Formula  Symmetry  System  Method  Result  experiment
Bi3Eu  P4/mmm, No. 123  (001) in-plane biaxial strain of +1.5%, no out-of-plane cell relaxation  WC  density of states within about 0.4 eV of the Fermi energy 1.147 states/eV per atom; maximum site-projected spin moment 6.751 μ_B  -
magnetite (Fe3O4)  Fd-3m  +2% uniaxial strain along [001]  GGA-PBEsol  density of states within about 0.4 eV of the Fermi energy 0.500 states/eV per atom; DOS spin polarization near E_F -65.35 %; maximum site-projected spin moment 3.486 μ_B; E(ε) − E(0) 1.686 meV/atom; uniaxial tensile stress (negative in compression) 2.870 GPa  unstrained Fe3O4 (Fd-3m): ordered moment = 3.6 μB (single crystal, for Fe, 298 K, B (octahedral) site, possibly 1.2% Ti, room temperature uncertain)
GaCuMnCr  P4mm, No. 99  P = 12 GPa  GGA-PBE  density of states within about 0.4 eV of the Fermi energy 0.523 states/eV per atom; maximum site-projected spin moment 2.889 μ_B  -
TiTa2WAl8  Imm2  -  r2SCAN+rVV10  density of states within about 0.4 eV of the Fermi energy 0.470 states/eV per atom  -